Simulation summary

Al<sub>2</sub>SbP (#122) / DFT-LDA (remark: doubtful: it includes the strain energy of another functional's geometry) / enthalpy of mixing ΔH<sub>mix</sub> from the P42/mnm end members AlP and AlSb: 63.77 meV per atom
Al8Sb3P5 (C2) / DFT-LDA (remark: doubtful: it includes the strain energy of another functional's geometry) / enthalpy of mixing ΔH<sub>mix</sub> from the P42/mnm end members AlP and AlSb: 62.17 meV per atom